DFT results

Calculations on interstitial O atom in the vicinity of the a-Al2O3/a-In3GaZn2O8 interface (2.7 Å into the amorphous In3GaZn2O8 from interface 1, bonded to 1 In + 1 O + 1 Zn at charge +1, bonded to 2 Ga + 1 In at charge -2) with TASK (remark: one site in one model; shallow levels aren't counted; the defect moves or rebonds away from this site; its depth differs with its charge) yield a stable charge with the Fermi level at the VBM of amorphous In3GaZn2O8 of 1 e and a stable charge with the Fermi level at the CBM of amorphous In3GaZn2O8 of -2 e.